Calculated properties

hydrogen-occupied oxygen vacancy (one H) in a-In-Ga-Zn-O, metal atomic ratio In:Ga:Zn = 4:2:3
functional: DD-PBE0
remark: a learned potential made the glass; not checked against measurements; leaves out levels buried in the valence band; some of its traps are shallow in r2SCAN, and may ionise in a larger cell
standard deviation among sites of the filled Kohn-Sham defect level, charge state -1: 0.33 eV

reaction Ti(CH3CH(CH3)O)3* → Ti(CH3CH(CH3)O)2* + CH3CH(CH3)O* on Si-terminated C54-TiSi2(111)
functional: harmonic transition-state theory on r²SCAN+rVV10//rev-vdW-DF2
remark: the same calculation in rev-vdW-DF2 missed its lab check on barriers; no saddle was found on the path
log10(k_1/s⁻¹), forward step, T = 200 °C: 1.8
log10(k_1/s⁻¹), forward step, T = 300 °C: 3.6
log10(k_1/s⁻¹), forward step, T = 400 °C: 4.9
lg(k_rev/s⁻¹) at 300 °C, site-normalised, unit coverages: 8.0

surface reaction [Al(CH3CH(CH3)O)I]_ad → [Al(CH3CH(CH3)O)]_ad + I_ad on γ-TiAl(110) terminated by Al
functional: RPBE//rev-vdW-DF2
remark: this method puts whole depositions too far uphill
reaction energy at infinite separation of the adsorbed species: 0.50 eV

Ni3Li5N3 in P-62m, No. 189, geometry optimized at the r²SCAN level
functional: LAK
average carrier speed at the Fermi level: 6.16 ×10⁵ m/s